According to r²SCAN+rVV10, Zr3Ni2Si4 (C2/m) has a formation energy from the elements of -0.90 eV atom⁻¹.